Simulation summary

Crystal & Case & Theory & Remark & log₁₀ of the net reaction rate per surface site (s⁻¹) at 150 °C, side reactions ignored & log₁₀ of the net reaction rate per surface site (s⁻¹) at 250 °C, side reactions ignored & log₁₀ of the net reaction rate per surface site (s⁻¹) at 350 °C, side reactions ignored \\
\hline
a-Al$_2$O$_3$ (7.2 OH/nm²) & reaction O-[C3H9Si]* + AlMe2(OiPr) → O-AlMe(OiPr)* + [C3H9Si]Me (AlMe2(OiPr) = isopropoxodimethylaluminium) at a full inhibitor layer of (dimethylamino)trimethylsilane (bound by SiMe3(NMe2) + H* → SiC3H9* + C2H7N; 2.7 per nm²), less one molecule per cell,, lateral cell area 1.11 nm², under 10 Pa of gas & transition-state theory on ωB97M-V//r2SCAN+rVV10 & not checked against measurements; a higher saddle may lie on the way; one patch of a glass that a learned potential made; the slab has a lower form; with estimated vibrations & -10.9 & -6.4 & -3.2 \\
a-SiO$_2$ (4.1 OH/nm²) & reaction O-H* + Mo(C6H6)2 → O-Mo(C6H6)(C6H6·H)* at a full inhibitor layer of (dimethylamino)trimethylsilane (bound by SiMe3(NMe2) + H* → SiC3H9* + C2H7N; 2.8 per nm²), less one molecule per cell,, lateral cell area 1.45 nm², under 10 Pa of gas & transition-state theory on HSE06-D3(BJ)//r2SCAN+rVV10 & not checked against measurements; a structure isn't fully relaxed; one patch of a glass that a learned potential made; the product can fall back, so it assumes a further step that takes 1 s; the slab has a lower form; with estimated vibrations & -19.1 & -16.9 & -16.4 \\
amorphous Si$_3$N$_4$ film surface with NH$_2$ and NH site densities of 4.3 and 4.3 nm⁻², respectively & reaction Ru(dmbd)(CO)3 → RuC9H10O3(NH2)* (in which the surface's Si-N bond parts, with what it took from the surface in brackets; Ru(dmbd)(CO)3 = tricarbonyl(2,3-dimethylbutadiene)ruthenium) at a full inhibitor layer of acetylacetone (enol) (bound by Hacac + NH2* → C5H7O2* + NH3; 3.4 per nm²), less one molecule per cell,, lateral cell area 1.16 nm², under 10 Pa of gas & transition-state theory on ωB97M-V//r2SCAN+rVV10 & not checked against measurements; its edge-sharing tetrahedra may be unusually reactive; one patch of a glass that a learned potential made; the product can fall back, so it assumes a further step that takes 1 s; the slab has a lower form; with estimated vibrations & -23.3 & -22.0 & -21.0 \\
Cu (111), bare & reaction Ru(dmbd)(CO)3 → Ru(CO)3* + dmbd* (Ru(dmbd)(CO)3 = tricarbonyl(2,3-dimethylbutadiene)ruthenium) at a full inhibitor layer of butylphosphonic acid (bound by BuPO3H2 → PC4H10O3* + ½ H2; 5.4 per nm²), less one molecule per cell,, lateral cell area 1.48 nm², under 10 Pa of gas & transition-state theory on r2SCAN+rVV10 & not checked against measurements; a surface atom is drawn up, over an unknown barrier; from a constrained structure, not a true saddle; the final products' energy is unknown; the inhibitors move aside, over an unknown barrier; the reference layer relaxed to a lower form; with estimated vibrations & -46.6 & -38.4 & -32.8 \\
a-HfO$_2$ (6.7 OH/nm²) & reaction [C2H3O2]* + Ru(tmm)(CO)3 → [C2H3O2]Ru(tmm)(CO)2* + CO (Ru(tmm)(CO)3 = tricarbonyl(trimethylenemethane)ruthenium) at a full inhibitor layer of acetic acid (bound by AcOH + OH* → C2H3O2* + H2O; 6.7 per nm²), lateral cell area 1.19 nm², under 10 Pa of gas & transition-state theory on HSE06-D3(BJ)//r2SCAN+rVV10 & not checked against measurements; an unconfirmed saddle; one patch of a glass that a learned potential made; with estimated vibrations & -17.0 & -13.8 & -11.6 \\
bare Ru(0001) & reaction [C2F3O2]* + Ru(tmm)(CO)3 → [C2F3O2]Ru(tmm)(CO)2* + CO (Ru(tmm)(CO)3 = tricarbonyl(trimethylenemethane)ruthenium) at a full inhibitor layer of CF3COOH (bound by CF3COOH → C2O2F3* + ½ H2; 6.3 per nm²), less one molecule per cell,, 1.57 nm² cell, gas at 10 Pa & transition-state theory on rev-vdW-DF2//r2SCAN+rVV10 & not checked against measurements; a higher saddle may lie on the way; an unconfirmed saddle; the separated products may be too high; with estimated vibrations & -31.8 & -26.0 & -22.0 \\
W (110), bare & reaction Ru(EtCp)2 → C14H17Ru* + H* (by C-H scission; Ru(EtCp)2 = bis(ethylcyclopentadienyl)ruthenium) at a full inhibitor layer of bis(dimethylamino)dimethylsilane (bound by SiMe2(NMe2)2 → SiC4H12N* + C2H6N*; 1.3 per nm²), less one molecule per cell,, lateral cell area 1.48 nm², under 10 Pa of gas & transition-state theory on optB88-vdW//r2SCAN+rVV10 & not checked against measurements; assumes that the H is carried off; with estimated vibrations & 4.1 & 4.1 & 4.1 \\
Mo (110), bare & reaction [C5H14NSi]* + HfCl4 → Cl* + [C5H14NSi]HfCl3* at a full inhibitor layer of (dimethylamino)trimethylsilane (bound by SiMe3(NMe2) → SiC5H14N* + ½ H2; 2.0 per nm²), lateral cell area 1.54 nm², under 10 Pa of gas & transition-state theory on r2SCAN+rVV10 & not checked against measurements; the product can fall back, so it assumes a further step that takes 1 s; with estimated vibrations & -14.0 & -13.9 & -13.7 \\
pristine (100) surface of TiN & reaction Mo(PhEt)2 → Mo(PhEt)* + PhEt* (Mo(PhEt)2 = bis(ethylbenzene)molybdenum) at a full inhibitor layer of pyridine (bound by pyridine → C5H4N* + ½ H2; 4.5 per nm²), less one molecule per cell,, lateral cell area 1.78 nm², under 10 Pa of gas & transition-state theory on rev-vdW-DF2//r2SCAN+rVV10 & not checked against measurements; a structure isn't fully relaxed; from a constrained structure, not a true saddle; the final products' energy is unknown; with estimated vibrations & -58.7 & -47.8 & -40.4 \\
hydroxylated m-ZrO$_2$($\bar{1}$11) with 4.5 bridging OH/nm² & reaction O-H* + Ru(tmm)(CO)3 → O-Ru(CO)3(tmm·H)* (Ru(tmm)(CO)3 = tricarbonyl(trimethylenemethane)ruthenium) at a full inhibitor layer of trimethoxy(propyl)silane (bound by Si(nPr)(OMe)3 + H* → SiC5H13O2* + CH4O; 2.3 per nm²), lateral cell area 1.33 nm², under 10 Pa of gas & transition-state theory on HSE06-D3(BJ)//r2SCAN+rVV10 & not checked against measurements; from a constrained structure, not a true saddle; the final products' energy is unknown; with estimated vibrations & -39.3 & -31.9 & -26.8 \\
amorphous Ta2O5 with 4.7 OH per nm² & reaction O-[C4H12NSi]* + HfCl4 → O-HfCl3* + [C4H12NSi]Cl at a full inhibitor layer of bis(dimethylamino)dimethylsilane (bound by SiMe2(NMe2)2 + H* → SiC4H12N* + C2H7N; 3.1 per nm²), 1.27 nm² cell, gas at 10 Pa & transition-state theory on r2SCAN+rVV10 & not checked against measurements; one patch of a glass that a learned potential made; the slab has a lower form; with estimated vibrations & -16.3 & -13.6 & -11.7 \\